DFT results

Formula; Case; Theory; Remark; Reactive adsorption energy from the gas (negative if exothermic) [eV]
BCl3 on amorphous Al2O3 with fluorine at 7.2 per nm²; coverage 0.90 per nm², reacted: split into BCl2 (on O) and Cl (on Al), 1 B-Cl bond opened; r²SCAN+rVV10; "not checked against measurements; one small patch, and a learned potential made the glass; the surface is metastable, as it has a lower form; other products may be lower"; -2.09
Cl2 on the Si(100)-(2×1):H surface, one H on every dimer atom; coverage 0.85 per nm², reacted: split into 2 × Cl (on Si), 1 Cl-Cl bond opened; RPBE-D3//r²SCAN+rVV10; "not checked against measurements; other products may be lower"; -3.39
EtI adsorbed on bare Ru(0001); coverage 0.99 per nm², reacted: split into C2H5 (on Ru) and I (on Ru), 1 I-C bond opened; rev-vdW-DF2; "the same calculation in r2SCAN+rVV10 missed its lab check; other products may be lower"; -2.96
WCl5(ads) on clean Mo(110); coverage 0.89 per nm², reacted: split into WCl (on Mo) and 4 × Cl (on Mo), 4 W-Cl bonds opened; vdW-DF2; "the same calculation in r2SCAN+rVV10 missed its lab check; other products may be lower"; -6.34